First-principles data

1. Zr5Pb3Se (P63/mcm, no. 193), Te substitutional on Se, 1/4 substitution: PBEsol density of electronic states g(E) within roughly 0.4 eV on either side of the Fermi level 0.515 states/eV per atom
2. HfZr5Al6 (Imm2, no. 44), near pair: PBEsol density of electronic states g(E) within roughly 0.4 eV on either side of the Fermi level 0.794 states/eV per atom, pair interaction energy (negative = attractive) 0.003 eV
3. elpasolite Cs2NaYbCl6: LDA density of electronic states g(E) within roughly 0.4 eV on either side of the Fermi level 1.772 states/eV per atom
4. TiCo2NiSi2 (P21/m, no. 11), neutral antisite Co on the Ni sublattice, periodic cell with 24 atoms: PBEsol density of electronic states g(E) within roughly 0.4 eV on either side of the Fermi level 0.686 states/eV per atom
5. Ca2HfZrSb4 (P2/m, no. 10), neutral Ca vacancy (site 1 of 2), periodic cell with 32 atoms: HSE06 density of electronic states g(E) within roughly 0.4 eV on either side of the Fermi level 0.197 states/eV per atom
6. TiTaNi2Si2 (Amm2, no. 38), neutral Si vacancy (14-fold site), periodic cell with 24 atoms: r2SCAN+SOC density of electronic states g(E) within roughly 0.4 eV on either side of the Fermi level 0.614 states/eV per atom
7. LaPtAlO6 (P312, no. 149), neutral native Al interstitial, periodic cell with 27 atoms: r²SCAN density of electronic states g(E) within roughly 0.4 eV on either side of the Fermi level 0.476 states/eV per atom
8. Ga3S4 (I41/amd, no. 141), Cd substitutional on Ga (4-fold site), 1/12 substitution: PBEsol density of electronic states g(E) within roughly 0.4 eV on either side of the Fermi level 0.227 states/eV per atom
9. Co8Cu (I4/mmm, no. 139), neutral Co vacancy (next to 10 Co and 2 Cu), periodic cell with 27 atoms: r²SCAN density of electronic states g(E) within roughly 0.4 eV on either side of the Fermi level 0.765 states/eV per atom, spin polarization near EF -66.36 %, net spin magnetic moment per cell 42.12 μB, maximum local spin moment 1.988 μB
10. Pd2AgCu5 (I4/mmm, no. 139), Au substitutional on Cu (next to 2 Ag, 6 Cu and 4 Pd), 1/20 substitution: r²SCAN density of electronic states g(E) within roughly 0.4 eV on either side of the Fermi level 0.317 states/eV per atom
11. Fe3Co7 (P-6m2, no. 187), Zn substitutional on Co (site 1 of 4), dopant: Zn, 14.3%: HSE06 (remark: doubtful: the cell isn't fully relaxed) density of electronic states g(E) within roughly 0.4 eV on either side of the Fermi level 0.466 states/eV per atom, spin polarization near EF -51.05 %, net spin magnetic moment per cell 20.64 μB, maximum local spin moment 3.138 μB
12. ScHfPd6 (P63/mmc, no. 194), La substitutional on Sc, 1/4 substitution: PBEsol density of electronic states g(E) within roughly 0.4 eV on either side of the Fermi level 0.454 states/eV per atom
13. Y3Fe8Ni (R-3m, no. 166), neutral antisite Ni on the Fe sublattice (7-fold site), periodic cell with 36 atoms: HISS (remark: doubtful: the cells may be in different spin or electronic states, so their differences needn't come from the stated change) density of electronic states g(E) within roughly 0.4 eV on either side of the Fermi level 0.337 states/eV per atom, spin polarization near EF -11.26 %, net spin magnetic moment per cell 56.8 μB
14. HfZrSn (P31m, no. 157): rev-vdW-DF2 density of electronic states g(E) within roughly 0.4 eV on either side of the Fermi level 0.629 states/eV per atom
15. Sc3Pd2In3 (P-62m), Al substituting for In, 1 in 9: r2SCAN+rVV10 density of electronic states g(E) within roughly 0.4 eV on either side of the Fermi level 0.544 states/eV per atom
16. Ta5WAl2C4 (P-3m1, no. 164), neutral native Ta interstitial, periodic cell with 48 atoms: PBEsol (remark: doubtful: the cells may differ in a second way, such as a distortion that only some of them made, so their differences needn't come from the stated change) density of electronic states g(E) within roughly 0.4 eV on either side of the Fermi level 0.339 states/eV per atom
17. Si2CGe (Pmm2, no. 25): GFN1-xTB (tight binding) density of electronic states g(E) within roughly 0.4 eV on either side of the Fermi level 0.097 states/eV per atom
18. PuSi2 (P6/mmm, no. 191): LDA (remark: not the ground state) density of electronic states g(E) within roughly 0.4 eV on either side of the Fermi level 1.978 states/eV per atom, spin polarization near EF 67.41 %, maximum local spin moment 4.670 μB
19. Ba3LaFe2O9 (P-3m1, no. 164): r²SCAN density of electronic states g(E) within roughly 0.4 eV on either side of the Fermi level 0.146 states/eV per atom, spin polarization near EF 86.67 %, maximum local spin moment 2.989 μB
20. NbPd3Zn2 (P4/mmm, no. 123), Mo substitutional on Nb, 1/4 substitution: HISS density of electronic states g(E) within roughly 0.4 eV on either side of the Fermi level 0.308 states/eV per atom
21. CuGaSn2O6 (R3, no. 146), Bi substitutional on Sn (site 2 of 2), 1/8 substitution: PBEsol density of electronic states g(E) within roughly 0.4 eV on either side of the Fermi level 0.449 states/eV per atom
22. Sr4Ga3Ge (Pmm2, no. 25): HSE06 density of electronic states g(E) within roughly 0.4 eV on either side of the Fermi level 0.501 states/eV per atom
23. Nb5Si3 (Fmmm, no. 69), Ir substitutional on Si (10-fold site), 1/12 substitution: AM05 density of electronic states g(E) within roughly 0.4 eV on either side of the Fermi level 0.474 states/eV per atom
24. CoPtNi2 (P4/mmm), Fe substituting for Ni, 12.5% Fe: r²SCAN density of electronic states g(E) within roughly 0.4 eV on either side of the Fermi level 0.874 states/eV per atom, spin polarization near EF -65.90 %, net spin magnetic moment per cell 17.78 μB, maximum local spin moment 3.114 μB